Calculated properties

With MACE-MPA-0 (machine-learned potential), we obtain for Hf7Te in Fm-3m (remark: without LO-TO splitting) an ω_max(Γ) of 69 cm⁻¹. With EAM (force field), we obtain for Co4PtNi3 in C2/m (remark: without LO-TO splitting) an ω_max(Γ) of 307 cm⁻¹.